First-principles data

Formula & Symmetry & Case & Functional & Result \\
\hline
Sr$_2$SbI & No. 166 & 121Sb Mössbauer spectroscopy & r2SCAN+rVV10 & isomer shift against InSb (Sb) 1.54 mm/s; quadrupole coupling (Sb) -2.51 mm/s; field gradient Vzz (Sb) 5.72 ×10²¹ V/m²; field gradient's asymmetry (Sb) 0.00 \\
FeVB & No. 51 & - & r2SCAN & largest spin moment within a sphere 1.60 μB; best other order less best altermagnet -8.4 meV per magnetic atom \\
Cu$_2$P$_7$ & No. 12 & - & r2SCAN shifted to the HSE06 gap & refractive index at 589 nm (at 44° from c) 4.23; refractive index at 589 nm (at 26° from a) 4.38; refractive index at 589 nm (along b) 4.40 \\
SrNpVO6 & P312 & - & r2SCAN+U & calculated least direct gap 1.05 eV; calculated band gap with spin-orbit coupling 0.92 eV \\
Hg$_2$MgCl$_6$ & No. 2 & - & r2SCAN+rVV10 & electrons per atom (filled shells, Hg 5d) 9.9; band centre from the valence band top (filled shells, Hg 5d) -5.30 eV; electrons per atom (filled shells, Cl 3p) 5.6; band centre from the valence band top (filled shells, Cl 3p) -1.77 eV \\
Mn$_2$Tl$_2$O$_7$ & No. 227 & - & r2SCAN+U & electrons per atom (filled shells, Tl 6s) 0.8; band centre from the valence band top (filled shells, Tl 6s) -5.85 eV; electrons per atom (filled shells, Tl 6p) 0.7; band centre from the valence band top (filled shells, Tl 6p) -3.63 eV; electrons per atom (filled shells, Mn 3d) 4.7; band centre from the valence band top (filled shells, Mn 3d) -3.87 eV \\
Al$_3$PdRhNiHf$_3$ & No. 174 & - & r2SCAN & permittivity at 633 nm (ε1) 4.7; permittivity at 633 nm (ε2) 24 \\
InAuS & No. 14 & - & r2SCAN & mean electron effective mass 0.38 m_e \\
Li2Cu4S3 & C2/m & - & r2SCAN shifted to the HSE06 gap & refractive index at long wavelengths 2.76; electronic permittivity 7.62; refractive index at 589 nm 3.18; birefringence at long wavelengths 0.263; birefringence at 589 nm 0.701; onset of direct absorption at 1 per μm 1.24 eV \\
In5Bi2 & C2/m & - & r2SCAN+rVV10 & absorption of a small sphere in water (400 to 700 nm) 8.1 μm²/μm³; absorption of a small sphere in water (700 to 1350 nm) 2.4 μm²/μm³ \\
U2Mo & Fmmm & - & r2SCAN & states at the Fermi level per eV per atom of its element (U 6d) 0.26; states at the Fermi level per eV per atom of its element (U 5f) 1.70; states at the Fermi level per eV per atom of its element (Mo 4d) 0.49 \\
PaTmPb$_2$S$_6$ & No. 146 & - & r2SCAN+rVV10 shifted to the HSE06 gap & refractive index at 589 nm (across c) 2.89; refractive index at 589 nm (along c) 2.79 \\
GaCd$_2$Pt$_3$ & No. 166 & - & r2SCAN & electrons per atom (filled shells, Ga 4p) 2.4; band centre from the Fermi level (filled shells, Ga 4p) -4.41 eV \\
SnGaPt$_2$ & No. 187 & - & r2SCAN & permittivity at 633 nm (ε1) -9.9; permittivity at 633 nm (ε2) 12 \\
NiTi$_3$Sb$_2$P$_6$O$_{24}$ & No. 146 & - & r2SCAN+U & net magnetic moment 0.1 μB/atom \\
MnHf3Se6 & R-3 & - & r2SCAN & shear modulus 36.9 GPa; Young's modulus 90.4 GPa; Poisson ratio 0.22; density 7.71 g/cm³; hydrostatic bulk modulus 53.2 GPa; universal anisotropy index 0.41 \\
La3Ag2Al & P4/mmm & - & r2SCAN & nearest neighbours (La–Al) 3.29 Å; nearest neighbours (La–Ag) 3.30 Å \\
potassium hexafluoroiridate(V) & No. 148 & - & r2SCAN & shear modulus 10.0 GPa; Young's modulus 25.8 GPa; Poisson ratio 0.29; density 4.91 g/cm³; hydrostatic bulk modulus 20.1 GPa; universal anisotropy index 0.48 \\
Ca6Pd3Pt & P21/m & - & r2SCAN & mean Bader basin volume (Ca) 16.6 Å³; mean Bader basin volume (Pd) 42.5 Å³; mean Bader basin volume (Pt) 39.0 Å³ \\
MnCuCsSe$_2$ & No. 67 & - & r2SCAN+rVV10 shifted to the HSE06 gap & refractive index at 589 nm (along a) 2.51; refractive index at 589 nm (along b) 2.33; refractive index at 589 nm (along c) 2.45 \\
Sn$_3$Au$_2$PdCa$_3$ & No. 189 & - & r2SCAN & interband ε2 (3 eV) 9.6; interband ε2 (5 eV) 6.7 \\
Al$_2$AgSc$_2$ & No. 127 & - & r2SCAN & colour CIELAB (L*) 77; colour CIELAB (a*) -4; colour CIELAB (b*) 0.00; colour CIELAB (C*) 4 \\
CsCr2TiO8 & C2/m & - & r2SCAN+U & mean Bader charge (Cs) 0.93 e; mean Bader charge (Cr) 2.18 e; mean Bader charge (Ti) 2.40 e; mean Bader charge (O) -0.96 e \\
ZnLiRb$_2$F$_6$ & No. 166 & - & r2SCAN & magnetisation 0.083 T; spin polarisation at Fermi level -100 % \\